compound  space group  functional  result
K2CuPu3O12  #12  r²SCAN  electron effective mass m_n* (density of states) 4.1 m0; effective conduction band density of states (300 K) 2.1e+20 cm⁻³; CB1–CB2 separation within the CBM spin channel 0.08 eV; valence-band hole effective mass 2.0 m0; hole density-of-states effective mass 2.5 m0; effective density of states at the valence band edge at room temperature 1e+20 cm⁻³
BaZnSe2  #84  r²SCAN+rVV10  electron effective mass m_n* (density of states) 0.33 m0; effective conduction band density of states (300 K) 4.7e+18 cm⁻³; spacing of the two lowest CBs 0.84 eV; valence-band hole effective mass 0.80 m0; hole density-of-states effective mass 0.79 m0; effective density of states at the valence band edge at room temperature 1.7e+19 cm⁻³
KPb2BiCl8  #10  r²SCAN+rVV10  electron effective mass m_n* (density of states) 1.7 m0; effective conduction band density of states (300 K) 5.4e+19 cm⁻³; spacing of the two lowest CBs 0.04 eV; valence-band hole effective mass 1.0 m0; hole density-of-states effective mass 0.98 m0; effective density of states at the valence band edge at room temperature 2.4e+19 cm⁻³
AlVO4  #30  r²SCAN  electron effective mass m_n* (density of states) 20 m0; effective conduction band density of states (300 K) 2.3e+21 cm⁻³; spacing of the two lowest CBs 0.00 eV; valence-band hole effective mass 3.8 m0; hole density-of-states effective mass 4.6 m0; effective density of states at the valence band edge at room temperature 2.5e+20 cm⁻³
Cs2SnGeBr6  #225  r²SCAN+rVV10  electron effective mass m_n* (density of states) 0.76 m0; effective conduction band density of states (300 K) 1.7e+19 cm⁻³; spacing of the two lowest CBs 0.00 eV; valence-band hole effective mass 0.056 m0; hole density-of-states effective mass 0.050 m0; effective density of states at the valence band edge at room temperature 2.8e+17 cm⁻³
RaFeCl4  I4122  r²SCAN+U+rVV10  electron effective mass m_n* (density of states) 13 m0; effective conduction band density of states (300 K) 1.2e+21 cm⁻³; CB1–CB2 separation within the CBM spin channel 0.28 eV; valence-band hole effective mass 21 m0; hole density-of-states effective mass 13 m0; effective density of states at the valence band edge at room temperature 1.2e+21 cm⁻³
Li2SrCaBi2  #164  r²SCAN+rVV10  electron effective mass m_n* (density of states) 1.2 m0; effective conduction band density of states (300 K) 3.2e+19 cm⁻³; spacing of the two lowest CBs 1.01 eV; valence-band hole effective mass 0.18 m0; hole density-of-states effective mass 0.27 m0; effective density of states at the valence band edge at room temperature 3.5e+18 cm⁻³
Ag5AuF4  #8  r²SCAN  electron effective mass m_n* (density of states) 2.2 m0; effective conduction band density of states (300 K) 8e+19 cm⁻³; spacing of the two lowest CBs 1.84 eV; valence-band hole effective mass 3.7 m0; hole density-of-states effective mass 10 m0; effective density of states at the valence band edge at room temperature 8.2e+20 cm⁻³
Ca2HfTiO6  P21/c  r²SCAN  electron effective mass m_n* (density of states) 1.5 m0; effective conduction band density of states (300 K) 4.5e+19 cm⁻³; spacing of the two lowest CBs 0.02 eV; valence-band hole effective mass 2.0 m0; hole density-of-states effective mass 2.8 m0; effective density of states at the valence band edge at room temperature 1.2e+20 cm⁻³
Ag2TeSeS2  #9  r²SCAN+rVV10  electron effective mass m_n* (density of states) 0.86 m0; effective conduction band density of states (300 K) 2e+19 cm⁻³; spacing of the two lowest CBs 0.15 eV; valence-band hole effective mass 1.3 m0; hole density-of-states effective mass 2.8 m0; effective density of states at the valence band edge at room temperature 1.1e+20 cm⁻³
CsNaTcBr6  #163  r²SCAN+rVV10  electron effective mass m_n* (density of states) 12 m0; effective conduction band density of states (300 K) 9.8e+20 cm⁻³; CB1–CB2 separation within the CBM spin channel 0.00 eV; valence-band hole effective mass 11 m0; hole density-of-states effective mass 6.9 m0; effective density of states at the valence band edge at room temperature 4.5e+20 cm⁻³
CsY2InSe4  #187  r²SCAN+rVV10  electron effective mass m_n* (density of states) 2.4 m0; effective conduction band density of states (300 K) 9.4e+19 cm⁻³; spacing of the two lowest CBs 0.23 eV; valence-band hole effective mass 0.75 m0; hole density-of-states effective mass 1.1 m0; effective density of states at the valence band edge at room temperature 2.7e+19 cm⁻³
CsRbGeI4  I4mm  r²SCAN+rVV10  electron effective mass m_n* (density of states) 0.89 m0; effective conduction band density of states (300 K) 2.1e+19 cm⁻³; spacing of the two lowest CBs 0.00 eV; valence-band hole effective mass 0.13 m0; hole density-of-states effective mass 0.51 m0; effective density of states at the valence band edge at room temperature 9.1e+18 cm⁻³
K2SrTh2Mo6O24  #2  r²SCAN  electron effective mass m_n* (density of states) 8.5 m0; effective conduction band density of states (300 K) 6.2e+20 cm⁻³; spacing of the two lowest CBs 0.00 eV; hole density-of-states effective mass 11 m0; effective density of states at the valence band edge at room temperature 9.2e+20 cm⁻³; E(VB) − E(VB−1) 0.08 eV
C20H17NO  P-1  r²SCAN+rVV10  electron effective mass m_n* (density of states) 7.5 m0; effective conduction band density of states (300 K) 5.2e+20 cm⁻³; spacing of the two lowest CBs 0.02 eV; valence-band hole effective mass 12 m0; hole density-of-states effective mass 7.9 m0; effective density of states at the valence band edge at room temperature 5.6e+20 cm⁻³
K3PuV2O8  #164  r²SCAN  electron effective mass m_n* (density of states) 1.7 m0; effective conduction band density of states (300 K) 5.3e+19 cm⁻³; CB1–CB2 separation within the CBM spin channel 0.00 eV; separation between the spin-up and spin-down conduction band minima 0.29 eV; hole density-of-states effective mass 25 m0; effective density of states at the valence band edge at room temperature 3.1e+21 cm⁻³
Fe3Sb4O6F6  R3m  r²SCAN+U  electron effective mass m_n* (density of states) 0.94 m0; effective conduction band density of states (300 K) 2.3e+19 cm⁻³; CB1–CB2 separation within the CBM spin channel 0.00 eV; valence-band hole effective mass 23 m0; hole density-of-states effective mass 19 m0; effective density of states at the valence band edge at room temperature 2e+21 cm⁻³
InBF4  #62  r²SCAN  electron effective mass m_n* (density of states) 1.3 m0; effective conduction band density of states (300 K) 3.6e+19 cm⁻³; spacing of the two lowest CBs 0.00 eV; valence-band hole effective mass 8.2 m0; hole density-of-states effective mass 14 m0; effective density of states at the valence band edge at room temperature 1.3e+21 cm⁻³
Cu5Sc5O13  P1  r²SCAN  electron effective mass m_n* (density of states) 3.8 m0; effective conduction band density of states (300 K) 1.9e+20 cm⁻³; CB1–CB2 separation within the CBM spin channel 0.06 eV; separation between the spin-up and spin-down conduction band minima 0.10 eV; valence-band hole effective mass 3.1 m0; hole density-of-states effective mass 1.8 m0
Li3Sc2AlS6  #12  r²SCAN  electron effective mass m_n* (density of states) 1.5 m0; effective conduction band density of states (300 K) 4.5e+19 cm⁻³; spacing of the two lowest CBs 0.39 eV; valence-band hole effective mass 0.90 m0; hole density-of-states effective mass 1.8 m0; effective density of states at the valence band edge at room temperature 6.1e+19 cm⁻³
C12H10Cl2N2O4Pd  #2  r²SCAN+rVV10  electron effective mass m_n* (density of states) 7.7 m0; effective conduction band density of states (300 K) 5.3e+20 cm⁻³; spacing of the two lowest CBs 0.06 eV; valence-band hole effective mass 4.4 m0; hole density-of-states effective mass 5.4 m0; effective density of states at the valence band edge at room temperature 3.2e+20 cm⁻³
Cs3B6H12S4Br  P63mc  r²SCAN  electron effective mass m_n* (density of states) 6.1 m0; effective conduction band density of states (300 K) 3.8e+20 cm⁻³; spacing of the two lowest CBs 0.00 eV; valence-band hole effective mass 14 m0; hole density-of-states effective mass 13 m0; effective density of states at the valence band edge at room temperature 1.2e+21 cm⁻³
K2PbVCl8  #10  r²SCAN+U+rVV10  electron effective mass m_n* (density of states) 3.6 m0; effective conduction band density of states (300 K) 1.7e+20 cm⁻³; CB1–CB2 separation within the CBM spin channel 0.03 eV; valence-band hole effective mass 1.8 m0; hole density-of-states effective mass 3.5 m0; effective density of states at the valence band edge at room temperature 1.7e+20 cm⁻³
CsNaPtP2  #63  r²SCAN+rVV10  electron effective mass m_n* (density of states) 0.35 m0; effective conduction band density of states (300 K) 5.3e+18 cm⁻³; spacing of the two lowest CBs 0.63 eV; valence-band hole effective mass 0.38 m0; hole density-of-states effective mass 1.4 m0; effective density of states at the valence band edge at room temperature 4.2e+19 cm⁻³
Bi3AsTe3S3  #160  r²SCAN+rVV10  electron effective mass m_n* (density of states) 0.26 m0; effective conduction band density of states (300 K) 3.4e+18 cm⁻³; spacing of the two lowest CBs 0.64 eV; valence-band hole effective mass 0.54 m0; hole density-of-states effective mass 1.6 m0; effective density of states at the valence band edge at room temperature 5e+19 cm⁻³
Tl2SnCl5F  #107  r²SCAN+rVV10  electron effective mass m_n* (density of states) 0.51 m0; effective conduction band density of states (300 K) 9.2e+18 cm⁻³; spacing of the two lowest CBs 3.41 eV; valence-band hole effective mass 0.84 m0; hole density-of-states effective mass 0.86 m0; effective density of states at the valence band edge at room temperature 2e+19 cm⁻³
KCrS3  Immm  r²SCAN+rVV10  electron effective mass m_n* (density of states) 7.2 m0; effective conduction band density of states (300 K) 4.9e+20 cm⁻³; spacing of the two lowest CBs 0.18 eV; valence-band hole effective mass 4.4 m0; hole density-of-states effective mass 9.4 m0; effective density of states at the valence band edge at room temperature 7.2e+20 cm⁻³
C6H4BF3O2  P-1  r²SCAN+rVV10  electron effective mass m_n* (density of states) 2.2 m0; effective conduction band density of states (300 K) 8.1e+19 cm⁻³; spacing of the two lowest CBs 0.00 eV; valence-band hole effective mass 2.3 m0; hole density-of-states effective mass 4.2 m0; effective density of states at the valence band edge at room temperature 2.2e+20 cm⁻³
TlAg2RhCl8  #10  r²SCAN+rVV10  electron effective mass m_n* (density of states) 0.90 m0; effective conduction band density of states (300 K) 2.1e+19 cm⁻³; spacing of the two lowest CBs 0.69 eV; valence-band hole effective mass 1.4 m0; hole density-of-states effective mass 2.4 m0; effective density of states at the valence band edge at room temperature 9e+19 cm⁻³
Cs2Pb2UTe6  #12  r²SCAN+rVV10  electron effective mass m_n* (density of states) 26 m0; effective conduction band density of states (300 K) 3.4e+21 cm⁻³; spacing of the two lowest CBs 0.18 eV; valence-band hole effective mass 1.3 m0; hole density-of-states effective mass 2.2 m0; effective density of states at the valence band edge at room temperature 8e+19 cm⁻³
Mg2CdO2(SO4)  P-1  r²SCAN  electron effective mass m_n* (density of states) 0.48 m0; effective conduction band density of states (300 K) 8.3e+18 cm⁻³; spacing of the two lowest CBs 2.54 eV; valence-band hole effective mass 9.7 m0; hole density-of-states effective mass 12 m0; effective density of states at the valence band edge at room temperature 1e+21 cm⁻³
Na2SnAs2Se6  #147  r²SCAN+rVV10  electron effective mass m_n* (density of states) 0.28 m0; effective conduction band density of states (300 K) 3.8e+18 cm⁻³; spacing of the two lowest CBs 1.61 eV; valence-band hole effective mass 1.3 m0; hole density-of-states effective mass 4.5 m0; effective density of states at the valence band edge at room temperature 2.4e+20 cm⁻³